{"compound": "TS2 for NH3-assisted Si–N hydrolysis of Si(NH2)F2-NHSiH3 (Si3N4 cluster model) in water", "system": "3 further explicit waters, etchant at 1 mol/L, associative path; at this point: H transfer", "method": "B3LYP-D4/C-PCM", "Si(central)–N(leaving) bond length [Å]": 1.723, "magnitude of the imaginary frequency ν‡ [cm-1]": 1064}